Crystal, System, Functional, "Binding energy of the Ru 3d5/2 photoemission line (zero at the Fermi level, calibrated using one measured line) [eV]", Ru 3d5/2 BE shift from the substrate signal [eV], Initial-state Ru 3d5/2 chemical shift referenced to the substrate signal [eV], Final-state relaxation term in BE(Ru 3d5/2) − BE(substrate Ru 3d5/2) [eV]
"Ru(0001)-p(2×2)-O (θ = 1/4, hcp sites)", "surface Ru atom (bonded to H and 9 Ru; 1.2 Å below the adsorbate-free surface's top heavy atom) beside adsorbed atomic H, coverage 0.99 × 10¹⁴ cm⁻²", r²SCAN ΔSCF on r²SCAN+rVV10 geometries, 279.51, -0.49, -0.41, -0.08